{"formula": "monoclinic HfO2", "case": "sulfur at the oxygen position, on the O site with 3 Hf neighbours at a mean 2.08 Å, net spin 1 μB at charge +5 and 0 μB at charge +4", "xc": "HSE06 hybrid DFT", "remark": "it has rearranged away from the named sites; one charge is never the lowest (negative U); the same atoms are lower as another defect; an unsure charge correction; the host also self-traps holes; such barriers missed their lab check, and real ones can be far lower", "classical hole-capture energy barrier from the crossing of the configuration-coordinate curves, initial charge +4 [eV]": 0.22, "hole capture barrier from Marcus theory (initial charge state +4) [eV]": 0.18}